We ran r2SCAN meta-GGA on monoclinic PtPdCo6Si4 [Pm, monoclinic] and found that its d_avg (Co site to first-shell neighbours) is 2.557 Å.
We ran r2SCAN meta-GGA on monoclinic Ta2Co2SiGe [Pm, monoclinic] (constrained to the Ta2Pt2SiGe lattice) (remark: doubtful: the result may have an error that comes from the set-up or the analysis) and found that its d_avg (Co site to first-shell neighbours) is 2.777 Å.